DFT results

r2SCAN gives a (0001) slab of YLuO$_3$ [R$\bar{3}$] (film thickness 9.9 Å) a surface energy γ of 1.60 J m-2.
PBEsol gives CaFePN [P4/nmm] a near-Fermi-level density of states (DOS, window half-width ≈ 0.4 eV) of 0.379 states/eV per atom.
HISS predicts that a Pb substitutional on Tl (site 1 of 2) in Tl$_6$SBr$_4$ [P4/mnc] (sublattice concentration 1/24) (remark: doubtful) has a total spin moment per cell of 1 μB.
HSE06 predicts that a (110) slab of Ti$_2$WCu [P4/mmm] (film thickness 4.5 Å) (remark: doubtful: it includes the strain energy of another functional's geometry) has a surface energy γ of 2.22 J m-2.
CAM-B3LYP gives KAuI$_4$O$_{12}$ [P1] a calculated largest eigenvalue gap in the neighborhood of the Fermi level of 6.594 eV and a calculated gap between the highest occupied and lowest unoccupied levels of 6.594 eV.
r2SCAN predicts that a (100) slab of K$_2$HOCl [P2$_1$/m] (film thickness 12.1 Å) has a calculated minimum direct energy gap of 4.165 eV.
r2SCAN+SOC predicts that SrAgGa$_6$ [P4/mmm] has a near-Fermi-level density of states (DOS, window half-width ≈ 0.4 eV) of 0.263 states/eV per atom.
r2SCAN+D3(BJ)+SOC gives neutral He in an interstitial position in VWIr$_2$ [P4/mmm] (32-atom host supercell, chemical potentials taken from the elemental phases) (remark: doubtful: it includes the strain energy of another functional's geometry) an energy of formation of 4.92 eV.